First-principles data

Task: estimate the r2SCAN+rVV10 result for the reaction Ru(cymene)(chd) → C16H21Ru* + H* (by C-H scission; Ru(cymene)(chd) = (1,3-cyclohexadiene)(p-cymene)ruthenium) at a full inhibitor layer of butanethiol (bound by BuSH → C4H9S* + ½ H2; 5.7 per nm²), less one molecule per cell, on bare Ru(0001) surface (1.57 nm² periodic slab model) (remark: not checked against measurements).
Answer: reaction energy (from the separated reactants to the adsorbed products) -0.14 eV

Task: estimate the GGA-PBEsol result for L12 Pd3Sn (structure optimized with r2SCAN).
Answer: product ρλ of resistivity and mean free path (constant mean free path) 57.7 ×10⁻¹⁶ Ω m²

Q: What does PW6B95-D3(BJ)//ωB97X-D3(BJ) give for the gas-phase protolysis Rh(Me-amd)(CO)2 + HCOOH → Rh(HCOO)(CO)2 + HMe-amd (HMe-amd: N,N'-dimethylacetamidine, Me-amd: N,N'-dimethylacetamidinate) (remark: the same calculation in ωB97M-V missed its lab check on transition metals' reaction enthalpies)?
A: The reaction enthalpy at 298 K is 12.4 kJ/mol.

Task: estimate the r2SCAN+rVV10 result for EtCOOH adsorbed on Si0.5Ge0.5(100)-(2×1), with one H on each dimer atom (molecular adsorbate, areal density 0.82 nm⁻²) (remark: one random arrangement of the alloy; at best metastable, as a reacted form is lower in r2SCAN+rVV10).
Answer: shortest nonbonded distance from adsorbate O to surface Ge 3.16 Å and largest change in C-O bond length on adsorption -0.011 Å

Q: What does scalar-relativistic r2SCAN give for an isolated Ag⁰–Sb⁰ atom pair (sign convention: + for a positive Sb end, state: lowest found)?
A: The dipole moment (0.8 Å apart) is 1.69 D, the dipole moment (0.9 Å apart) is 1.75 D, the dipole moment (1 Å apart) is 0.90 D, the dipole moment (1.1 Å apart) is -0.88 D, the dipole moment (1.2 Å apart) is 0.43 D and the dipole moment (1.3 Å apart) is -0.06 D.

Q: What does r2SCAN + SOC + Boltzmann transport with a constant mean free path give for θ-TaN [P-6m2] (r2SCAN structure) (remark: the same calculation in r2SCAN missed its lab check; its Fermi surface is small, so slight doping could change this greatly)?
A: The ordinary weak-field Hall coefficient at 295 K (negative if electron-like) (field along a) is 748 ×10⁻¹⁰ m³/C, the ordinary weak-field Hall coefficient at 295 K (negative if electron-like) (field along c) is 487 ×10⁻¹⁰ m³/C and the ordinary weak-field Hall coefficient at 295 K (negative if electron-like) (averaged over directions) is 661 ×10⁻¹⁰ m³/C.

Q: What does GGA-PBEsol give for Sr3Rh8B6 [Fmmm] (r2SCAN structure, axes a < b < c)?
A: The ballistic conductance per area (across the (111) plane) is 0.348 ×10¹⁵ S/m².

Task: estimate the PBEsol ΔSCF on r2SCAN+rVV10 geometries result for an N atom (in C4H12N2Si; bonded to 2 C and Si) of reacted SiH2(NMe2)2 (split into C4H12N2Si (on Rh) and 2 × H (on Rh)) on bare Rh(111) (coverage 1.01 per nm²) (remark: its lab check passed, but had no case like this; other products may be lower).
Answer: core-level N 1s binding energy (from the Fermi level, calibrated to one measured line) 398.47 eV

Q: What does PBEsol on r2SCAN+rVV10 geometries give for t-BaTiO3(001) (space group P4mm) between Ni-terminated NiAl(001) electrodes in short circuit (monodomain ferroelectric of 17 cation planes with TiO2 terminations, CsCl-type NiAl epitaxially strained to it, atomically sharp interfaces) (remark: the same calculation in HSE06 missed its lab check; carriers spilled into the film in r2SCAN+rVV10, so barriers and fields reflect a pinned band edge, not the interface)?
A: The electron barrier (interface that the polarization points away from) is 0.04 eV, the electron barrier (interface that the polarization points toward) is -0.27 eV, the hole barrier (interface that the polarization points away from) is 1.77 eV and the hole barrier (interface that the polarization points toward) is 2.08 eV.

Task: estimate the r2SCAN+rVV10 result for Hf(NEtMe)4 adsorbed on Si(100)-(2×1), with one H on each dimer atom (molecular adsorbate, areal density 0.42 nm⁻²).
Answer: shortest nonbonded distance from adsorbate Hf to surface H 3.57 Å

Q: What does PBE0-D3(BJ)/SMD//B3LYP-D4 with 12 explicit outer waters give for the complexation reaction [MoO2(OH)2(H2O)] + C2H4O2 → [MoO2(C2H3O2)(OH)(H2O)2] in water (ligand, in any protonation state: acetate) (remark: not checked against measurements, and ωB97M-V/SMD's mean absolute error on binding constants is 1.8 log units)?
A: The log10 of the equilibrium constant at 25 °C is 2.2.

Q: What does DD-PBE0 on r2SCAN geometries give for an interstitial Ca impurity in hydrogenated silicon carbonitride dielectric (amorphous SiCN:H, [H] = 39 at.%) (charge +1, Fermi level at the gap centre, ⟨lowest-energy site⟩ averaged over the simulation cells) (remark: not checked against measurements; the glass is a bond-switching model; charge or spin leaves the guest in some cells; the glass settled further in some cells)?
A: The solution energy (against a free Ca atom) is -1.59 eV.

Task: estimate the RPBE//rev-vdW-DF2 result for the reaction Sc(Cp)* → Sc* + (Cp)* on Sc/Si-terminated ScSi(010) (axes c < a < b) (remark: this method puts whole depositions too far uphill; the program warned about an electronic state).
Answer: reaction energy (each species adsorbed separately) 0.86 eV

Q: What does r2SCAN+rVV10 give for a freestanding ZrO2 membrane with (-101) faces and 8 cation layers, derived from the monoclinic P21/c polymorph (1 substitutional (NH)_O per 35 Å² of each surface) (remark: not checked against measurements)?
A: The change from the bulk in the spacing between cation layers 1 and 2 (counted from the surface, mean of both faces) is -9.0 %, the change from the bulk in the spacing between cation layers 2 and 3 (counted from the surface, mean of both faces) is -0.4 %, the change from the bulk in the spacing between cation layers 3 and 4 (counted from the surface, mean of both faces) is 0.6 % and the change from the bulk in the spacing between cation layers 4 and 5 (counted from the surface, mean of both faces) is -1.1 %.

Q: What does B3LYP-D4/C-PCM give for the first transition state in the aqueous cleavage of the Sn-O bond of Sn(OH)3-OSi(OH)3 (a cluster model of a silicate of Sn) by H2O2 (keeping its O-O bond) (3 further explicit waters, etchant at 1 mol/L, a path on which the metal first binds the new group; at this point: Sn-O forms)?
A: The Sn-O distance (bond to the leaving group) is 2.027 Å, the magnitude of the imaginary frequency is 83 cm-1, the Sn-O distance (forming bond) is 3.177 Å and the angle between the forming bond and the bond to the leaving group is 89 degrees.

Task: estimate the r2SCAN + Kubo-Greenwood on PBEsol geometries result for randomly placed Ti vacancies in Al3Ti [I4/mmm] (D022 structure, 6.2 per 100 lattice sites, or 25% of the Ti sites, atoms at rest, averaged over directions) (remark: not checked against measurements).
Answer: residual resistivity 135 μΩ cm and residual resistivity per defect concentration 22 μΩ cm per % of sites

Task: estimate the rev-vdW-DF2//r2SCAN+rVV10 result for the reaction Cl* + H* → HCl(g) (recombinative desorption) at neighbouring atoms of two dimers in one row (Si-Cl and Si-H) on Si(001)-2×1 with H background coverage around the reaction site and one Sn surface atom at the nearest like site not bonded to that site (2.36 nm² simulation cell) (remark: not checked against measurements).
Answer: reaction energy (to the separated products) 3.11 eV

Q: What does ωB97X-D3(BJ) give for gaseous SiF(OMe)3⁺ (doublet, cation of: fluorotrimethoxysilane)?
A: The zero-point energy is 3.521 eV.

Task: estimate the r2SCAN+rVV10//rev-vdW-DF2 result for adsorbed CH2CHCCH on silicon-terminated MoSi2(10-11) (hexagonal polymorph) (remark: the same calculation in rev-vdW-DF2 missed its lab check).
Answer: adsorption energy (negative if bound) -3.97 eV and formation energy (against CH4(g) and H2(g)) 3.66 eV

Q: What does r2SCAN+rVV10 with PBEsol's Born charges and ε∞ give for a cell of 16 MgO formula units in the NaCl structure with 6 Be substituting for Mg (lowest-energy configuration found, zero stress, space group P1, pseudocubic axes a ≤ b ≤ c, single-domain response at 0 K and constant strain) (remark: this method missed its lab check; the rock-salt cell is probably only metastable; the rock-salt cell is far from its ideal form; r2SCAN+rVV10 misses the rise in permittivity seen in real (Be,Mg)O films)?
A: The lowest principal static permittivity is 6.69, the middle principal static permittivity is 8.42 and the highest principal static permittivity is 18.1.

Task: estimate the HSE06 on r2SCAN geometries result for hexagonal SiC (4H, P6₃mc) with 3.0×10²¹ Sn atoms/cm³ occupying 6.25% of the Si positions (ordered neutral h-site dopants, 4 C neighbors, undoped-host lattice (r2SCAN), site sym. 3m, w/o SOC) (remark: not checked against measurements; another form is close in energy, and other methods may prefer it).
Answer: dopant scattering potential for electrons (rms matrix element times cell volume, between states 1.18 Å⁻¹ apart and 0.00 eV from the band edge) 20 eV Å³

Q: What does r2SCAN-D4//ωB97X-D3(BJ) give for gaseous Si5H12 (name: neopentasilane) (remark: not checked against measurements)?
A: The adiabatic electron affinity is 0.38 eV and the anion vertical detachment energy is 1.54 eV.

Q: What does r2SCAN+rVV10 give for iridium (100) surface, bare before adsorption, with 3.4 × 10¹⁴ H atoms/cm² adsorbed (in-plane supercell area: 1.18 nm2)?
A: The mean Bader charge (added H bonded to 2 Ir) is -0.14 e and the mean H-Ir bond length (added H bonded to 2 Ir) is 1.789 Å.

Task: estimate the B2GP-PLYP-D3(BJ)//ωB97X-D3(BJ) result for the gas-phase dissociative electron attachment e⁻ + GeCl3(dmp) → GeCl2(dmp)⁻ (rearranged) + Cl (dmp: 3-dimethylaminopropyl) (remark: not checked against measurements).
Answer: thermochemical threshold energy at 0 K 1.26 eV

Q: What does RPBE//r2SCAN+rVV10 give for the etch step (*Cl)3(*O)(*OH)HfCl → the surface without it + HfCl4(g) (HfCl4 leaving; once the site has reacted with 4 HCl) on bare (001) surface of monoclinic HfO2 (in-plane supercell area: 1.06 nm2) (remark: not checked against measurements; a lower path may exist; it's only for a move to another site; the saddle may be that of another motion; the surface is metastable, as it has a lower form)?
A: The activation barrier (from an intermediate) is -0.17 eV, the reverse barrier (from the adsorbed products) is 2.25 eV and the overall barrier (largest rise from any state to a later one, desorption included) is 0.72 eV.

Q: What does optB86b-vdW on r2SCAN geometries give for Co solute in zirconium nitride ZrN [#225] (chemical potentials bounded by the elemental phases or spontaneous vacancy formation, competing compounds not considered) (remark: the same calculation in r2SCAN missed its lab check)?
A: The equilibrium activation energy of diffusion by Zr vacancies, from its most stable site (Zr-rich) is 7.61 eV, the equilibrium activation energy of diffusion by N vacancies, from its most stable site (Zr-rich) is 2.93 eV, the equilibrium activation energy of diffusion by Zr vacancies, from its most stable site (N-rich) is 2.58 eV and the equilibrium activation energy of diffusion by N vacancies, from its most stable site (N-rich) is 9.18 eV.

Task: estimate the rev-vdW-DF2 result for atomic C adsorbed on Ru/Si-terminated CsCl-type RuSi(110) (remark: this method missed its lab check).
Answer: formation energy (against CH4(g) and H2(g)) 2.18 eV

Task: estimate the r2SCAN ΔSCF on r2SCAN+rVV10 geometries result for an F atom (bonded to Si; one of 2 alike) of intact adsorbed SiF2 on β-Si3N4(0001) with 6.0 NH2 and 6.0 NH per nm² (coverage 0.67 per nm²) (remark: its lab check passed, but had no case like this; at best metastable, as a reacted form is lower).
Answer: core-level F 1s binding energy (from the vacuum level of the adsorbate-free surface, calibrated to one measured line) 689.29 eV

Task: estimate the r2SCAN+rVV10//rev-vdW-DF2 result for the reaction Ir(acac)(CO)2(g) + 2 AlCl3(g) + 2 H2(g) → IrAl(s) + Al(acac)Cl2(g) + 2 CO(g) + 4 HCl(g) (acac: acetylacetonate) (remark: this method missed its lab check, putting depositions too far uphill).
Answer: electronic reaction energy 0.91 eV, reaction free energy with each gas at 1 bar (200 °C) -0.45 eV, reaction free energy with each gas at 1 bar (300 °C) -0.72 eV and reaction free energy with each gas at 1 bar (400 °C) -0.99 eV

Task: estimate the GGA-PBEsol result for scandium-doped Hf0.5Zr0.5O2 in the polar Pca2_1 phase, Sc on 12.5% of cation sites with compensating V_O on 3.12% of O sites (ε_biax = +2%, (001) film, one Hf14Zr14Sc4O62 SQS, monodomain, axes: 1 long, 3 along P (P = 0 in fluorite)) (remark: not checked against measurements).
Answer: elastic constant C44 67 GPa, elastic constant C55 39 GPa and elastic constant C66 74 GPa

Task: estimate the CCSD(T)//ωB97X-D3(BJ) result for the dissociation of gaseous GaH2(PH3) into GaH2 and PH3 (remark: not checked against measurements).
Answer: bond dissociation energy at 0 K 0.45 eV

Task: estimate the LAK on r2SCAN geometries result for a Zn atom (neighbours O at 1.91, 1.93, 1.98 and 2.03 Å; nearest metal In at 3.05 Å; 2.22 Å from the defect) at interstitial H (charge +1; as a hydroxyl; nearest metals Zn at 2.2 Å, In at 2.6 Å, In at 2.7 Å, In at 2.8 Å and In at 2.9 Å) in amorphous In-Ga-Zn oxide (In:Ga:Zn = 10:1:1) (remark: such values missed their lab check; a learned potential made the glass; the sign means little, as η is near 1).
Answer: quadrupole coupling C_Q of ⁶⁷Zn -25.3 MHz and field-gradient asymmetry η 0.95